Task: estimate the ωB97X-D3(BJ) result for the reactant complex (RC) of the protolysis GaF₂I(g) + HI(g) → GaFI₂(g) + HF(g) (singlet).
Answer: entropy relative to the separated reactants at 298 K and 1 bar -111.4 J/(mol K) and Hirshfeld fragment charge (first reactant) -0.30 e

Q: What does ωB97X-D3(BJ) give for the reactant complex of the gas-phase abstraction Sc(Me-amd)Cp2 + CH3 → Sc(CH3NC(CH3)NCH2)Cp2 + CH4 (doublet; Me-amd: N,N'-dimethylacetamidinate)?
A: The entropy relative to the separated reactants at 298 K and 1 bar is -115.1 J/(mol K), the Hirshfeld fragment charge (first reactant) is -0.02 e and the net spin population (α − β) on the first reactant moiety is 0.03.

Task: estimate the ωB97X-D3(BJ) result for the reactant complex of the gas-phase abstraction Rh(cod)Cp + Br → Rh(cyclo[CH2CH2CHCHCH2CHCHCH])Cp + HBr (doublet; cod: 1,5-cyclooctadiene).
Answer: entropy relative to the separated reactants at 298 K and 1 bar -122.0 J/(mol K), d(Rh–Br) of the additional bond between the reactants 2.76 Å, Mayer bond order of the additional Rh–Br bond between the two reactants 0.65, Hirshfeld fragment charge (first reactant) 0.41 e and net spin population (α − β) on the first reactant moiety 0.77

Q: What does ωB97X-D3(BJ) give for the reactant-side complex in the gas-phase protolytic ligand exchange MoF₅ + (CH₃)₃CNH₂ → Mo((CH₃)₃CNH)F₄ + HF (doublet)?
A: The entropy relative to the separated reactants at 298 K and 1 bar is -188.5 J/(mol K), the Hirshfeld fragment charge (first reactant) is -0.27 e and the net spin population (α − β) on the first reactant moiety is 0.98.

Q: What does ωB97X-D3(BJ) give for the pre-reaction complex of the gas-phase ligand exchange PtHF₅ + BH₃ → PtH₂F₄ + BH₂F (triplet) (remark: a species has a lower, rearranged form)?
A: The entropy relative to the separated reactants at 298 K and 1 bar is -133.2 J/(mol K).

Task: estimate the ωB97X-D3(BJ) result for the reactant complex of the gas-phase oxidative addition IrCp + HCl → IrHCpCl (triplet).
Answer: entropy relative to the separated reactants at 298 K and 1 bar -136.6 J/(mol K), Hirshfeld fragment charge (first reactant) -0.21 e and net spin population (α − β) on the first reactant moiety 1.91

Q: What does ωB97X-D3(BJ) (ωB97X-V for some structures) give for an intermediate of the gas-phase ligand exchange Mo(N(CH3)2)4 + SiH2I2 → Mo(N(CH3)2)3I + SiH2IN(CH3)2 (singlet, with both the old and the new bonds)?
A: The entropy relative to the separated reactants at 298 K and 1 bar is -202.7 J/(mol K).

Q: What does ωB97X-D3(BJ) give for the pre-reaction complex of the gas-phase ligand exchange RuHCl(CO)₃ + SiH₄ → RuH₂(CO)₃ + SiH₃Cl (singlet)?
A: The entropy relative to the separated reactants at 298 K and 1 bar is -136.9 J/(mol K), the d(Ru–Si) of the additional bond between the reactants is 2.87 Å, the Mayer bond order of the additional Ru–Si bond between the two reactants is 0.27 and the Hirshfeld fragment charge (first reactant) is -0.01 e.

Task: estimate the ωB97X-D3(BJ) result for the pre-reaction complex of the gas-phase ligand exchange CuI + SiH(CH₃)₃ → CuH + SiI(CH₃)₃ (singlet).
Answer: entropy relative to the separated reactants at 298 K and 1 bar -132.7 J/(mol K), d(Cu–Si) of the additional bond between the reactants 2.51 Å, Mayer bond order of the additional Cu–Si bond between the two reactants 0.38 and Hirshfeld fragment charge (first reactant) -0.14 e

Q: What does ωB97X-D3(BJ) give for the reactant complex (RC) of the protolysis Ti(OH)₃I(g) + H₂O(g) → Ti(OH)₄(g) + HI(g) (singlet)?
A: The entropy relative to the separated reactants at 298 K and 1 bar is -145.6 J/(mol K) and the Hirshfeld fragment charge (first reactant) is -0.16 e.

Task: estimate the ωB97X-D3(BJ) result for the product complex of the gas-phase protolysis Ta(N(CH3)2)5 + CH3CH(CH3)OH → Ta(CH3CH(CH3)O)(N(CH3)2)4 + HN(CH3)2 (singlet).
Answer: entropy relative to the separated reactants at 298 K and 1 bar -210.5 J/(mol K) and Hirshfeld fragment charge (first reactant) 0.07 e

Q: What does ωB97X-D3(BJ) give for the reactant complex of the gas-phase reaction Mo(MeCp)(CO)(NO) + Si(CH3)(OSiH3)3 → Mo(Si(OSiH3)3)(MeCp)(CH3)(CO)(NO) (singlet; second reactant: a molecular model of a methyl; surface modeled: a low-k organosilicate)?
A: The entropy relative to the separated reactants at 298 K and 1 bar is -218.5 J/(mol K), the d(Mo–Si) of the additional bond between the reactants is 2.47 Å, the Mayer bond order of the additional Mo–Si bond between the two reactants is 0.76, the d(Mo–H) of the additional bond between the reactants is 1.73 Å, the Mayer bond order of the additional Mo–H bond between the two reactants is 0.59 and the Hirshfeld fragment charge (first reactant) is 0.20 e.

Task: estimate the ωB97X-D3(BJ) result for the reactant complex of the gas-phase oxidative addition Rh(EtCp)(CO) + HBr → RhH(EtCp)Br(CO) (singlet).
Answer: entropy relative to the separated reactants at 298 K and 1 bar -140.0 J/(mol K) and Hirshfeld fragment charge (first reactant) -0.16 e

Q: What does ωB97X-D3(BJ) (ωB97X-V for some structures) give for the product complex of the gas-phase ligand exchange MnCp2 + AlCl3 → MnCpCl + AlCpCl2 (sextet) (remark: a ground state's spin is unsure)?
A: The entropy relative to the separated reactants at 298 K and 1 bar is -163.2 J/(mol K).

Task: estimate the ωB97X-D3(BJ) result for the reactant complex (RC) of the protolysis W(OH)F₅(g) + H₂O(g) → W(OH)₂F₄(g) + HF(g) (singlet).
Answer: entropy relative to the separated reactants at 298 K and 1 bar -138.8 J/(mol K), d(H–O) of the additional bond between the reactants 1.61 Å, Mayer bond order of the additional H–O bond between the two reactants 0.15 and Hirshfeld fragment charge (first reactant) -0.15 e

Task: estimate the ωB97X-D3(BJ) result for the product complex of the gas-phase protolysis Pt(CH3)3Cp + HCl → Pt(CH3)3Cl + CpH (singlet).
Answer: entropy relative to the separated reactants at 298 K and 1 bar -146.4 J/(mol K) and Hirshfeld fragment charge (first reactant) 0.33 e